Computed values

Compound, Symmetry, System, Method, Remark, Result
4H-SiC, -, "Mg-on-Si substitution complexed with a Sc-on-Si substitution (Mg_{Si}–Sc_{Si}), 4H polytype, charge 0, spin 3/2, on the hexagonal site of Si and the quasi-cubic site of Si, about Cs symmetry, nucleus: Sc with 4 C at 2.10 to 2.15 Å, part of the defect, 2.1 Å from the atom with the most spin", PBEsol on HSE06 geometries, the ground state is unsure, Voronoi atomic spin population ρ 0.077 electrons
monoclinic HfO2, P21/c, "C on O's site next to Ta on Hf's site, charge +2, spin 1/2, on the O site with 3 Hf at a mean 2.08 Å, about C1 symmetry, nucleus: Hf with 6 O at 2.06 to 2.24 Å and 1 C at 2.28 Å, 2.28 Å from the atom with the most spin", PBEsol on HSE06 geometries, -, Voronoi atomic spin population ρ 0.011 electrons
theta-Al₂O₃, -, "Si-on-Al substitution complexed with a Si-on-Al substitution (Si_{Al}–Si_{Al}), charge +1, spin 1/2, on the Al site with 4 O at a mean 1.77 Å and the Al site with 4 O at a mean 1.77 Å, about Cs symmetry, nucleus: Si with 4 O at 1.67 to 1.73 Å, part of the defect and with the most spin, mean of 2 alike", r2SCAN on HSE06 geometries, this charge is never the stable one, Voronoi atomic spin population ρ 0.266 electrons
HfZrO4, Pc, "Si on Hf's site next to interstitial O, polar orthorhombic phase, Hf and Zr in alternate (001) planes, charge -1, spin 1/2, about C1 symmetry, nucleus: Zr with 8 O at 2.10 to 2.39 Å, 2.14 Å from the atom with the most spin", PBEsol on HSE06 geometries, this charge is never the stable one, Voronoi atomic spin population ρ -0.011 electrons
diamond cubic Si, Fd-3m, "Pt on Si's site next to Sn on Si's site, charge +1, spin 1/2, about Cs symmetry, nucleus: Si with 4 Si at 2.34 to 2.36 Å, 6.14 Å from the atom with the most spin, mean of 2 alike", r2SCAN on HSE06 geometries, -, Voronoi atomic spin population ρ 0.038 electrons
GaN, -, "As-on-N substitution complexed with a Mn-on-Ga substitution (As_{N}–Mn_{Ga}), charge -1, spin 5/2, about C3v symmetry, nucleus: Mn with 3 N at 2.05 Å and 1 As at 2.35 Å, part of the defect and with the most spin", PBEsol on HSE06 geometries, -, Voronoi atomic spin population ρ 4.175 electrons
rutile SnO₂, P4₂/mnm, "N-on-O substitution complexed with a Zn-on-Sn substitution (N_{O}–Zn_{Sn}), charge +2, spin 1/2, about C1 symmetry, nucleus: Sn with 6 O at 2.03 to 2.30 Å, 3.34 Å from the atom with the most spin", PBEsol on HSE06 geometries, -, Voronoi atomic spin population ρ 0.004 electrons
zircon-type HfSiO₄, -, "Fe-on-Hf substitution (Fe_{Hf}), charge -2, spin 2, about D2d symmetry, nucleus: Si with 4 O at 1.60 to 1.64 Å, 3.6 Å from the atom with the most spin, mean of 4 alike", r2SCAN on HSE06 geometries, -, Voronoi atomic spin population ρ 0.003 electrons
monoclinic ZrO2, P21/c, "Ta on Zr's site next to Y on Zr's site, charge -1, spin 1/2, about C1 symmetry, nucleus: Ta with 7 O at 2.01 to 2.24 Å, part of the defect and with the most spin", PBEsol on HSE06 geometries, -, Voronoi atomic spin population ρ 0.469 electrons
cubic Y2O3, Ia-3, "F on O's site next to F on O's site, charge +1, spin 1/2, about C1 symmetry, nucleus: Y with 6 O at 2.28 to 2.33 Å, 3.89 Å from the atom with the most spin", DD-PBE0 on HSE06 geometries, this charge is never the stable one, Voronoi atomic spin population ρ 0.089 electrons
anatase TiO₂, I4₁/amd, "Y-on-Ti substitution (Y_{Ti}), charge 0, spin 1/2, about C2v symmetry, nucleus: Y with 6 O at 2.12 to 2.33 Å, part of the defect, 2.33 Å from the atom with the most spin", DD-PBE0 on HSE06 geometries, "a lower, rearranged state exists", Voronoi atomic spin population ρ -0.001 electrons
C, Fd-3m, "Al on C's site next to O on C's site, charge 0, spin 1/2, about Cs symmetry, nucleus: C with 4 C at 1.48 to 1.55 Å, 1.48 Å from the atom with the most spin, mean of 2 alike", r2SCAN on HSE06 geometries, -, Voronoi atomic spin population ρ -0.005 electrons
diamond-cubic Ge, Fd-3m, "Si on Ge's site next to interstitial H, at the measured lattice, charge 0, spin 1/2, about C3v symmetry, nucleus: Ge with 4 Ge at 2.44 to 2.45 Å, 7.66 Å from the atom with the most spin, mean of 3 alike", DD-PBE0 on HSE06 geometries, this charge is never the stable one; probably depends on the cell's size, Voronoi atomic spin population ρ 0.007 electrons
ZnO, -, "Ir-on-Zn substitution (Ir_{Zn}), charge +2, spin 1/2, about Cs symmetry, nucleus: Ir with 5 O at 1.92 to 2.07 Å, part of the defect and with the most spin", hybrid DFT (HSE06), sensitive to the k-mesh, Voronoi atomic spin population ρ 0.640 electrons; PAW-sphere s spin population of the atom 0.050 electrons; N_p↑ − N_p↓ in the atom's PAW sphere 0.013 electrons; d-orbital spin population in the atom's PAW sphere 0.581 electrons; N_f↑ − N_f↓ in the atom's PAW sphere 0.001 electrons
zincblende SiGe, F4̄3m, "B-on-Si substitution complexed with a F interstitial (B_{Si}–Fᵢ), an ordered alloy, charge -1, spin 1/2, about C3v symmetry, nucleus: Ge with 1 F at 2.20 Å and 3 Si at 2.36 Å, with the most spin", PBEsol on HSE06 geometries, this charge is never the stable one; probably depends on the cell's size, Voronoi atomic spin population ρ 0.201 electrons
MgO, -, "Cr-on-Mg substitution (Cr_{Mg}), charge +1, spin 3/2, about Oh symmetry, nucleus: Cr with 6 O at 2.02 Å, part of the defect and with the most spin", DD-PBE0 on HSE06 geometries, -, Voronoi atomic spin population ρ 2.861 electrons